According to DFT (PBEsol), the band of the O-H stretch of hydrogen-bonded OH bonded to Hf and Si (one mode per cell) at the reacting site before the step O-HfCl3* + H → O-HfCl2* + HCl (earlier: HfCl4 binds at O-H and loses Cl as HCl) on α-cristobalite SiO2(101) with 4.9 single silanols per nm² (1.6 nm² cell) has an average length of the stretching bonds of 0.998 Å.